When KLiBa2Th4N3F13 (space group Cmmm) is calculated with HSE, the theoretical electronic band gap is 4.63 eV.
When Rb$_2$AgVSe$_4$ (space group Fddd) is calculated with HSE, the theoretical electronic band gap is 1.55 eV.
When AgF$_3$ (silver(III) fluoride) (space group C2/c) is calculated with r²SCAN, the theoretical electronic band gap is 0.43 eV.
We ran r²SCAN on K$_2$Mg$_2$Te$_3$ (space group Cmme) and found that its theoretical electronic band gap is 2.59 eV.
We ran HSE on Bi$_8$In$_2$RhIrTa$_4$O$_{28}$ (space group P1) and found that its theoretical electronic band gap is 2.30 eV.
We ran HSE on Li$_4$HgCdSn$_2$S$_8$ (space group P1) and found that its theoretical electronic band gap is 2.93 eV.
When RbNbW$_2$O$_9$ (space group Cmm2) is calculated with HSE, the theoretical electronic band gap is 3.55 eV.
We ran HSE on talc-1A (Mg$_3$Si$_4$O$_{10}$(OH)$_2$) and found that its theoretical electronic band gap is 7.27 eV.
We ran r2SCANh on Cu$_{16}$ReB$_{15}$S$_{32}$ (space group P$\bar{4}$) and found that its theoretical electronic band gap is 1.52 eV.
When CeTh$_6$HfO$_{16}$ (space group F$\bar{4}$3m) is calculated with DD-r2SCANH with spin-orbit coupling, the theoretical electronic band gap is 3.95 eV.
When Ba$_4$P$_2$S (space group Pnma) is calculated with HSE, the theoretical electronic band gap is 1.63 eV.
When Sr$_5$GdMg$_6$O$_{11}$N (space group P$\bar{1}$) is calculated with HSE, the theoretical electronic band gap is 2.97 eV.
As measured, SiC (4H, P63mc) has a band gap of 3.26 eV (below 5 K). When SiC (carborundum) (space group P6$_3$mc) is calculated with HSE, the theoretical electronic band gap is 3.30 eV.
When AcThRh$_2$ (space group Pmmn) is calculated with r²SCAN, the theoretical electronic band gap is 0.00 eV.
We ran r2SCAN+rVV10 on Li$_{12}$Ag$_{12}$Cu$_{10}$Se$_3$I$_{32}$ (space group P2) and found that its theoretical electronic band gap is 0.00 eV.
We ran HSEsol on Al$_{31}$Sn$_{16}$SbTe$_{16}$ (space group P2) and found that its theoretical electronic band gap is 1.02 eV.